Simulation summary

Calculations on the C11b MoSi2(110) / about 5 Å of melt-quenched TaN / C11b MoSi2(110) junction (small samples, N = 3, lowest-energy one taken, film stack named from the bottom layer upward, close-packed directions parallel) with DFT-r2SCAN (remark: a learned potential made the glass) yield a net Bader charge of the lower MoSi2 layer normalised by area of -2.6 e/nm², a net Bader charge of the TaN normalised by interface area of 2.7 e/nm² and a Bader-partitioned net charge per unit area of the upper MoSi2 of -0.1 e/nm².

Calculations on a film of nitrogen-terminated, (111)-oriented rock-salt TiN, 7 atomic planes thick, between two (110) faces of C11b-phase MoSi2 (stack listed bottom to top, 3:7:3 surface unit cells, maximum strain 0.8%, twist between close-packed rows of successive crystals 19° then 19°) with DFT-r2SCAN (remark: an idealized interface) yield a net Bader charge of the lower MoSi2 layer normalised by area of 10.7 e/nm², a net Bader charge of the TiN normalised by interface area of -21.4 e/nm² and a Bader-partitioned net charge per unit area of the upper MoSi2 of 10.7 e/nm².